Computed values

Crystal  Case  Functional  Remark  Band velocity relative to the undoped band's (corrected for the array's band folding, at the Fermi surface)  Spectral weight kept by the unfolded band (at the Fermi surface) [%]  Share of the band on Nb (at the Fermi surface) [%]  Share of the band on the replaced atom before doping (at the Fermi surface) [%]
R3m-phase InGaZnO4 doped on the Zn site at Nb/(Nb + Zn) = 25 at.% (3.1×10²¹ Nb atoms/cm³)  Ga and Zn ordered into separate layers, periodic impurities in the neutral charge state, lattice vectors from r2SCAN before doping, SOC off  r²SCAN  not checked against measurements  0.99  94  2.4  1.9